Computed values

With DFT (LDA), we obtain for a 2D form of chromium sulfide bromide (space group Pmmn) (thickness of 2 layers) a largest single-site spin moment (m_max) of 3.138 μ_B. With vdW-DF-C09, we obtain for AgCl₆MoRb₂ (space group Fm3̄m) a largest single-site spin moment (m_max) of 2.468 μ_B. With PW91, we obtain for N_O (site 1 of 4) in CdCuMg₄O₆ (space group P2/m) (doped with 4.17% nitrogen) a largest single-site spin moment (m_max) of 0.655 μ_B. Calculations on F_O (next to 5 Li and 1 Mo) in GeLi₆MoO₈ (space group P2) (doped with 12.5% fluorine) with DFT (PBE) (remark: doubtful) yield a largest single-site spin moment (m_max) of 0.416 μ_B.